Computed values

compound; symmetry; system; method; remark; result
Ni₉Fe₂Mn; Cmmm; -; PBE; -; "density of states within about 0.4 eV of the Fermi level 0.802 states/eV per atom; spin polarisation near the Fermi level -39.73 %; largest spin moment on one atom 3.268 μB"
MoTiN₂; P6̄; +2% [112̄0] uniaxial strain, lateral dimensions fixed; MS2; doubtful; density of states within about 0.4 eV of the Fermi level 0.214 states/eV per atom
TaMo3S5Se3; Pm; -1.5% uniaxial strain along [001]; optB88-vdW; -; "density of states within about 0.4 eV of the Fermi level 0.226 states/eV per atom; energy relative to the unstrained cell 0.795 meV/atom; uniaxial stress, positive in tension -0.856 GPa"
ordered Hf₀.₂Zr₀.₈S₂; I4/m; -; PBEsol; -; density of states within about 0.4 eV of the Fermi level 0.264 states/eV per atom